Calculated properties

Ti4Al (Imma), (100) surface, 8.8 Å film by EAM (force field) => surface energy γ 1.2 J m⁻²
CeRhPb (P-62m) by DFT-PBEsol => DOS within ~0.2 eV of E_F 2.654 states/eV per atom, spin polarization near the Fermi level 33.30 %, maximum spin magnetic moment on a single atom 0.139 Bohr magnetons
tetragonal La2MgOY (P4/mmm), neutral Y-on-La antisite defect (YLa), 30-atom supercell, elemental reference states by vdW-DF-cx (remark: doubtful: it includes the strain energy of another functional's geometry) => E_f 0.1 eV
orthorhombic MoNb2ReS8 (Imm2) by r²SCAN+D3(BJ) => a 3.277 Å, b 24.02 Å, lattice parameter c 5.617 Å